First-principles data

According to r2SCAN+rVV10, the band of the bend of OH bonded to Si (mixed with the Si-O stretch of OH bonded to Si; motion of the slab's own bonds; the 3rd highest in wavenumber of 3 such; 2 modes per cell) at the reacting site before the step Zr-O-H* + HfCl4 → Zr-O-HfCl3* + HCl (earlier: ZrCl4 binds at O-H and loses Cl as HCl, then H2O replaces the grafted group's Cl with OH, releasing HCl (three times)) on α-cristobalite SiO2(101) with a single-silanol density of 4.9 nm⁻² (in-plane cell area of 1.6 nm²) (remark: such values missed their lab check in r2SCAN+rVV10) has a lowest harmonic frequency in the band of 874 cm^-1, a position of the band's highest-lying mode in the harmonic approximation of 902 cm^-1, a harmonic vibrational frequency for an electric field normal to the surface of 901 cm^-1 and a harmonic wavenumber for an electric field parallel to the surface of 878 cm^-1.

At the r²SCAN level, a substitutional Co dopant (CoGe) in diamond-cubic Ge (space group #227) (zero net charge, N↑ − N↓ = 1) shows an on-site force constant of Co along the softest direction of 11.4 eV/Å², an on-site force constant of Co along the intermediate principal axis of 11.4 eV/Å² and an on-site spring constant k_max of cobalt in the direction of greatest stiffness of 12.8 eV/Å².

According to r2SCAN+rVV10 with HSE06 band edges, Sn on Te's site in Bi3SbTe6 (space group R-3m) (an ordered alloy, on the 6c site with 3 Bi neighbours at a mean 3.07 Å) (remark: a further charge may be stable; this method missed its lab check) has a lowest stable charge state of -2 e.

At the harmonic transition-state theory on r2SCAN+rVV10//rev-vdW-DF2 level, the reaction SiH2I2* → SiH2I* + I* on Co/Si-terminated CoSi(100) precovered with 20.5 Co per nm² (1.17 nm² cell) (remark: the same calculation in rev-vdW-DF2 missed its lab check on clean surfaces' barriers; the energy of spin polarization is rev-vdW-DF2's; an adsorbed state may be short-lived; it may split as it lands; the slab's lower magnetic state isn't used; further bonds break past the saddle) shows a log10 k_fwd (s⁻¹) at 200 °C of 12.0, a log10 k_fwd (s⁻¹) at 300 °C of 12.1 and a log10 k_fwd (s⁻¹) at 400 °C of 12.2.